A C atom (in a molecule with no bond to the surface; bonded to 3 H and O; one of 2 alike) of intact adsorbed SiMe2(OMe)2 on α-cristobalite SiO2(101) surface with 4.9 single silanol groups per nm² (adsorbed at a surface density of 0.61 × 10¹⁴ per cm²) was studied in r²SCAN on r²SCAN+rVV10 geometries, where its Bader charge of C (ground state) equals 0.43 e, its Bader charge of C (with the core hole, counting its charge) equals -0.59 e, its adsorbate's gain of Bader electrons with the core hole (which overstates the charge transfer) equals 0.06 and its range of the initial-state C 1s shifts over the like atoms (highest less lowest) equals 0.12 eV.
A C atom (bonded to H and 2 C, and to Ru of the surface; one of 2 alike) of intact adsorbed NiCp2 on Ru(0001)-(2×2) with 0.25 ML of O in hcp sites (adsorbed at a surface density of 0.99 × 10¹⁴ per cm²) was studied in r²SCAN on r²SCAN+rVV10 geometries (remark: partly dissociated, with a bond stretched by over 18%), where its Bader charge of C (ground state) equals -0.18 e, its Bader charge of C (with the core hole, counting its charge) equals -1.20 e and its adsorbate's gain of Bader electrons with the core hole (which overstates the charge transfer) equals 0.78.
A C atom (bonded to O and 3 C) of intact adsorbed tBuOH on Ir(111)-(2×2)-O (θ = 1/4, fcc sites) (adsorbed at a surface density of 0.98 × 10¹⁴ per cm²) was studied in r²SCAN on r²SCAN+rVV10 geometries, where its Bader charge of C (ground state) equals 0.43 e, its Bader charge of C (with the core hole, counting its charge) equals -0.62 e and its adsorbate's gain of Bader electrons with the core hole (which overstates the charge transfer) equals 0.33.
Within DFT-r2SCAN, a C–S defect pair (C_Si–S_C) in 4H-SiC (4H polytype, 0 charge state, C site with 4 Si neighbors at 1.88–1.90 Å and Si site with 4 C neighbors at 1.88–1.89 Å) is found to have a Bader charge of C (one atom 1.3 Å from the defect's centre) of -0.33 e, a Bader charge of C (mean over 3 atoms 2.0 Å from the defect's centre) of -2.05 e, a Bader charge of Si (mean over 3 atoms 2.9 Å from the defect's centre) of 2.73 e, a Bader charge of C (mean over 2 atoms 3.4 Å from the defect's centre) of -2.73 e, a Bader charge of Si (mean over 3 atoms 3.4 Å from the defect's centre) of 2.74 e and a Bader charge of C (mean over 3 atoms 4.1 Å from the defect's centre) of -2.76 e.
A C atom (bonded to H and 2 C, and to Hf of the surface) of intact adsorbed hexafluoroacetylacetone (enol) on hydroxylated m-HfO2(-111) with 2.3 terminal OH, 2.3 bridging OH and 2.3 H2O per nm² (adsorbed at a surface density of 0.76 × 10¹⁴ per cm²) was studied in r²SCAN on r²SCAN+rVV10 geometries (remark: at best metastable, as a reacted form is lower; a bond of the surface opens), where its Bader charge of C (ground state) equals -0.24 e, its Bader charge of C (with the core hole, counting its charge) equals -1.27 e and its adsorbate's gain of Bader electrons with the core hole (which overstates the charge transfer) equals 0.23.